Calculations on Ca adatom on free-standing 1L 1H-WSe2 with one V_W point defect (where the adatom comes to rest after approaching the upper face) with r2SCAN+rVV10 (remark: this method missed its lab check) yield a z − z_mid, with z_mid the mid-plane of the sheet of 3.23 Å.
With r2SCAN+rVV10, we obtain for isolated Au atom on free-standing monolayer h-BN with a 55-77 Stone-Wales defect (at the highest point of the minimum-energy path through the sheet) (remark: the atom heals the defect) a z − z_mid, with z_mid the mid-plane of the sheet of -2.43 Å, a q_Bader(Au) of -0.13 e, a Hirshfeld moment on Au of 0.80 μ_B, a net magnetic moment (spin) of 1 μ_B, a r_min(Au–N) of 2.37 Å and a sheet distortion energy (E_dist) of 1.51 eV.
With r2SCAN+rVV10, we obtain for one molybdenum atom on an unsupported 1H-WSe2 monolayer with two neighbouring selenium vacancies on the upper side (adsorption site on approach from below) (remark: this method missed its lab check) a z − z_mid, with z_mid the mid-plane of the sheet of -3.53 Å.
With r2SCAN+rVV10, we obtain for single Ta atom on Se-deficient freestanding monolayer 1H-MoSe2, one Se atom removed from the top surface (where the adatom comes to rest after approaching the upper face) (remark: this method missed its lab check) a z − z_mid, with z_mid the mid-plane of the sheet of 1.84 Å.
Calculations on single Al atom on free-standing monolayer 1H-WS2 with a V_WS3 vacancy complex (one W and three neighbouring S, cut from the upper face) (at the highest point of the minimum-energy path through the sheet) with r2SCAN+rVV10 yield a z − z_mid, with z_mid the mid-plane of the sheet of -2.06 Å, a q_Bader(Al) of 1.16 e, a Hirshfeld moment on Al of 0.43 μ_B, a net magnetic moment (spin) of 1 μ_B, a r_min(Al–S) of 2.31 Å and a r_min(Al–W) of 2.95 Å.
Calculations on one Pt atom on free-standing monolayer 1H-TaS2 with O in place of one S of the upper face (where it lands from below) with rev-vdW-DF2 (remark: the same calculation in r2SCAN+rVV10 missed its lab check) yield a z − z_mid, with z_mid the mid-plane of the sheet of -1.61 Å.
With r2SCAN+rVV10, we obtain for a single Ag atom on a free-standing 1H-MoS2 sheet one layer thick, with one S vacancy on its upper face, stretched 6% biaxially (adsorption site on approach from below) (remark: this method missed its lab check) a z − z_mid, with z_mid the mid-plane of the sheet of -3.04 Å.
Calculations on one Ca atom on freestanding single-layer h-BN with an isolated N monovacancy (adsorption site on approach from below) with r2SCAN+rVV10 (remark: this method missed its lab check) yield a z − z_mid, with z_mid the mid-plane of the sheet of -2.29 Å.
Calculations on single Cr atom on Se-deficient freestanding monolayer 1H-MoSe2, one Se atom removed from the top surface (adsorption site on approach from below) with r2SCAN+rVV10 (remark: this method missed its lab check) yield a z − z_mid, with z_mid the mid-plane of the sheet of -3.14 Å.
Calculations on single Ag atom on free-standing ML h-BN with an N-rich 5-7 tilt grain boundary (N-N bonds, misorientation 21.8°) (adsorption site on approach from below) with r2SCAN+rVV10 (remark: this method missed its lab check) yield a z − z_mid, with z_mid the mid-plane of the sheet of -2.66 Å.
With r2SCAN+rVV10, we obtain for one Pt atom on free-standing monolayer 1T-PtSe2 with one Pt vacancy (at the highest point of the minimum-energy path through the sheet) a z − z_mid, with z_mid the mid-plane of the sheet of 2.88 Å, a q_Bader(Pt) of -0.07 e, a Hirshfeld moment on Pt of 0.14 μ_B, a net magnetic moment (spin) of 0 μ_B, a r_min(Pt–Se) of 2.32 Å and a sheet distortion energy (E_dist) of 0.25 eV.
With r2SCAN+rVV10, we obtain for one Ti atom on a free-standing 1H-MoSe2 sheet with an O impurity on one Se site of the upper surface (at the highest point of the minimum-energy path through the sheet) a z − z_mid, with z_mid the mid-plane of the sheet of -0.77 Å, a q_Bader(Ti) of 1.41 e, a Hirshfeld moment on Ti of 0.00 μ_B, a net magnetic moment (spin) of 0 μ_B, a r_min(Ti–Se) of 2.31 Å and a r_min(Ti–Mo) of 2.47 Å.
With r2SCAN+rVV10, we obtain for one tin atom on an unsupported 1H-MoS2 monolayer with two neighbouring sulfur vacancies on the upper side (adsorption site on approach from below) (remark: this method missed its lab check) a z − z_mid, with z_mid the mid-plane of the sheet of -3.31 Å.
With r2SCAN+rVV10, we obtain for single Ga atom on free-standing monolayer 1H-WS2 with a V_WS3 vacancy complex (one W and three neighbouring S, cut from the upper face) (at the preferred binding site) a z − z_mid, with z_mid the mid-plane of the sheet of 0.14 Å, a q_Bader(Ga) of 0.67 e, a Hirshfeld moment on Ga of 0.04 μ_B, a net magnetic moment (spin) of 1 μ_B, a r_min(Ga–S) of 2.32 Å and a r_min(Ga–W) of 2.65 Å.
With r2SCAN+rVV10, we obtain for single Sc atom on S-deficient freestanding monolayer 1H-WS2, one S atom removed from the top surface (at the highest point of the minimum-energy path through the sheet) a z − z_mid, with z_mid the mid-plane of the sheet of -0.59 Å, a q_Bader(Sc) of 1.47 e, a Hirshfeld moment on Sc of 0.24 μ_B, a net magnetic moment (spin) of 1 μ_B, a r_min(Sc–S) of 2.28 Å and a r_min(Sc–W) of 2.49 Å.
Calculations on single Ca atom on S-deficient freestanding monolayer 1H-WS2, one S atom removed from the top surface (adsorption site on approach from below) with r2SCAN+rVV10 (remark: this method missed its lab check) yield a z − z_mid, with z_mid the mid-plane of the sheet of -3.37 Å.